Crystal & Case & Method & Mean internal coordinate u \\
\hline
lanthanum-doped wurtzite ZnO (4.17% of the cation sites) with 2.08% compensating cation vacancies & stress-free, Zn45La2O48 SQS supercell, one configuration & r²SCAN+rVV10 & 0.3784 \\